Calculated properties

With PET-OMat-S (machine-learned potential), we obtain for spinel MgRh₂O₄ (-3% uniaxial strain along [001], other dimensions held) a strain energy per atom of 7.275 meV atom⁻¹ and a σ (uniaxial, tension positive) of -6.757 GPa.